Computed values

ScB3N4 (Amm2), Imm2 order
functional: RPA@r²SCAN
remark: doubtful: a label or description may not fit the structure that was computed
energy relative to the P-43m order: -237.7 meV/atom

orthorhombic ordered Hg0.75Zn0.25S (Amm2, orthorhombic), Imm2 order
functional: Stillinger-Weber (force field)
energy relative to the P-43m order: 5.061 meV/atom